Crystal  Space group  Case  Method  Remark  Result
wurtzite aluminium nitride  -  yttrium-vacancy pair (Y_Al–V_N), charge +2, spin 1/2, about Cs symmetry, nucleus: N with 4 Al at 1.85 to 1.94 Å, 1.85 Å from the atom with the most spin, mean of 2 alike  DD-PBE0 on HSE06 geometries  -  isotropic ¹⁴N hyperfine coupling a 5.37 MHz; axial ¹⁴N hyperfine coupling b (A∥ = a + 2b) 0.91 MHz; quadrupole coupling eQVzz/h of ¹⁴N 0.70 MHz; net spin on the atom (in its Voronoi cell) 0.018 electrons
α-gallium mononitride  -  molybdenum in an interstitial position (Moᵢ), charge +1, spin 1/2, about C3v symmetry, nucleus: N with 4 Ga at 1.92 to 2.20 Å and 1 Mo at 2.25 Å, 2.25 Å from the atom with the most spin, mean of 3 alike  r2SCAN on HSE06 geometries  in a test radical the isotropic part was over 25% off the all-electron value  isotropic ¹⁴N hyperfine coupling a 3.92 MHz; axial ¹⁴N hyperfine coupling b (A∥ = a + 2b) 2.25 MHz
β-trisilicon tetranitride  -  carbon-hafnium pair (C_Si–Hf_Si), charge -3, spin 1/2, about C1 symmetry, nucleus: N with 3 Si at 1.69 to 1.81 Å, 2.67 Å from the atom with the most spin  DD-PBE0 on HSE06 geometries  -  isotropic ¹⁴N hyperfine coupling a 13.6 MHz; axial ¹⁴N hyperfine coupling b (A∥ = a + 2b) 1.37 MHz; quadrupole coupling eQVzz/h of ¹⁴N -2.21 MHz; net spin on the atom (in its Voronoi cell) 0.030 electrons
h-boron nitride  P6₃/mmc  boron-vacancy pair (B_N–V_N), at the measured lattice, charge 0, spin 1/2, about Cs symmetry, nucleus: N with 3 B at 1.44 to 1.45 Å, 3.59 Å from the atom with the most spin, mean of 2 alike  PBEsol on HSE06 geometries  -  isotropic ¹⁴N hyperfine coupling a 2.21 MHz; axial ¹⁴N hyperfine coupling b (A∥ = a + 2b) 0.78 MHz; quadrupole coupling eQVzz/h of ¹⁴N 0.15 MHz; net spin on the atom (in its Voronoi cell) 0.017 electrons